We ran TM on Cd3MgSe2S2 (R3m) (2:2 superlattice) and found that its mean electron effective mass is 0.14 electron masses. We ran PBEsol on TaCo4Cu (F-43m) and found that its volume is 11.5 Å³ per atom. When TiMnCo4Sn2 (P4/nmm) (2 + 2 superlattice) is calculated with PBEsol, the formation energy is -0.26 eV per atom. We ran TM on MgAl2Se4 (P-42m) (remark: doubtful) and found that its hole mass (harmonic mean over directions) is 0.908 m_e.